{"formula": "tetragonal CrRu₂ZnN", "sg": "#123", "xc": "GAM", "bulk modulus [GPa]": 176}
{"formula": "NbW3Se5Te3", "sg": "P3m1", "case": "+1.5% uniaxial strain along [0001]", "xc": "rVV10", "volume [Å³/atom]": 23.9}
{"formula": "hexagonal ScRhGe", "sg": "#189", "case": "under uniaxial strain of -1.6% in the [112̄0] direction", "xc": "HISS", "computed band gap [eV]": 0.00}
{"formula": "Zr4Co5Ag3Sn4", "sg": "P-43m", "xc": "PBEsol", "remark": "without LO-TO splitting", "highest zone-center phonon [cm-1]": 224}
{"formula": "orthorhombic Mg₃YTe₄", "sg": "#65", "xc": "rMS-RPBEl", "formation energy [eV/atom]": -0.95}
{"formula": "triclinic Ag₂InAlSSe₃", "sg": "#1", "xc": "PBEsol", "formation energy [eV/atom]": -0.50}
{"formula": "tetragonal FeCo₂Ga₃", "sg": "#123", "xc": "LDA", "magnetic moment [μB/atom]": 0.00}
{"formula": "orthorhombic Co₃Pd₄Ni", "sg": "#25", "case": "under uniaxial strain of +0.5% in the [010] direction", "xc": "EAM (force field)", "energy relative to the unstrained cell [meV/atom]": 0.183, "uniaxial stress, positive in tension [GPa]": 0.892}
{"formula": "RuMo5Cu2", "sg": "P-6m2", "xc": "r2SCAN", "density of states within about 0.2 eV of the Fermi level [states/eV per atom]": 1.018}
{"formula": "monoclinic CuGaTeS", "sg": "#9", "case": "+1% biaxial strain parallel to (001)", "xc": "B3PW91", "computed band gap [eV]": 1.87}
{"formula": "rhombohedral VMnCo₄Ga₂", "sg": "#166", "case": "+3% biaxial strain parallel to (0001)", "xc": "PBEsol", "volume [Å³/atom]": 11.9}
{"formula": "monoclinic NiIr₂Se₄", "sg": "#12", "case": "uniaxial strain ∥ [001]: -2.4%, transverse dimensions constant", "xc": "EV93", "density of states within about 0.2 eV of the Fermi level [states/eV per atom]": 0.696}